Simulation summary

Calculations on C8H8Br2CoN2S2 (space group C2/c) with r2SCAN+rVV10 yield a formation energy per atom of -0.15 eV per atom.

Calculations on Br2CdCl2Na2 (space group Cmmm) with r2SCAN+rVV10 yield a formation energy per atom of -1.67 eV per atom.

With r2SCAN+rVV10, we obtain for CdORaSe (space group P63mc) a formation energy per atom of -1.81 eV per atom.

Calculations on ferberite (FeWO4) (space group P2/c) with r2SCAN+U yield a formation energy per atom of -2.04 eV per atom. As measured, FeWO4 (P2/c) has a formation enthalpy of -274.1 kcal/mol, or -1.981 eV/atom (ferberite).